DFT results

compound; symmetry; case; theory; n-type PF_max (averaged over directions, model fitted to full electron-phonon matrix elements) [μW/(cm K²)]
ordered Ba0.5Ca0.5Br2; #13; -; a model fitted to full electron-phonon transport (PBEsol, on bands fitted to HSE06's); 1.6
spinel CdRh2O4; -; -; a model fitted to full electron-phonon transport (PBEsol, on bands fitted to HSE06's); 36
FeSi-type RuSi; #198; -; a model fitted to full electron-phonon transport (PBEsol, on bands fitted to HSE06's, with spin-orbit coupling); 36
MgAl2GeN4; #31; carriers: electrons; a model fitted to full electron-phonon transport (PBEsol, on bands fitted to HSE06's); 14
MgCd2S3 (magnesium cadmium sulfide); #36; -; a model fitted to full electron-phonon transport (PBEsol, on bands fitted to HSE06's); 3.5
RbTl2NbO4 (rubidium thallium niobium oxide); #44; -; a model fitted to full electron-phonon transport (PBEsol, on bands fitted to HSE06's, with spin-orbit coupling); 2.1
GaSiO3; #162; -; a model fitted to full electron-phonon transport (PBEsol, on bands fitted to HSE06's); 4.2
LiBaP; P-6m2; -; a model fitted to full electron-phonon transport (PBEsol, on bands fitted to HSE06's); 3.7
CaMg2Sb2 (calcium magnesium antimonide); #164; -; a model fitted to full electron-phonon transport (PBEsol, on bands fitted to HSE06's); 18
Zn3BeO4 (zinc beryllium oxide); #121; -; a model fitted to full electron-phonon transport (PBEsol, on bands fitted to HSE06's); 4.6
Ag2GeS3; Cc; -; a model fitted to full electron-phonon transport (PBEsol, on bands fitted to HSE06's); 5.4
wurtzite BeO; P63mc; -; a model fitted to full electron-phonon transport (PBEsol, on bands fitted to HSE06's); 28
Be2Si2AsP3; #5; -; a model fitted to full electron-phonon transport (PBEsol, on bands fitted to HSE06's); 20
PbCl2-type BaBrCl; -; -; a model fitted to full electron-phonon transport (PBEsol, on bands fitted to HSE06's); 1.4
CaAs2O6; #162; -; a model fitted to full electron-phonon transport (PBEsol, on bands fitted to HSE06's); 3.0
Ag2WSe4 (silver tungsten selenide); #121; -; a model fitted to full electron-phonon transport (PBEsol, on bands fitted to HSE06's, with spin-orbit coupling); 9.6